Formula	Space group	Theory	Result
Zr3Pd3Bi4	I-43d	r²SCAN with spin–orbit coupling	r²SCAN energy gap with spin-orbit interaction 0.52 eV
Mn6CoRu5	Immm	r2SCAN	3d-projected electron count per Mn site in the occupied bands 5.6; mean energy of the filled manganese 3d states measured from the Fermi level -2.67 eV; 3d-projected electron count per Co site in the occupied bands 7.9; mean energy of the filled cobalt 3d states measured from the Fermi level -1.90 eV; 4d-projected electron count per Ru site in the occupied bands 7.4; mean energy of the filled ruthenium 4d states measured from the Fermi level -2.75 eV